Within WC, GaInTe₅ (I-4) (remark: doubtful: it includes the strain energy of another functional's geometry) is found to have an energy of mixing from Ga2Te5 and In2Te5 in the I4/m structure of 4.657 meV/atom.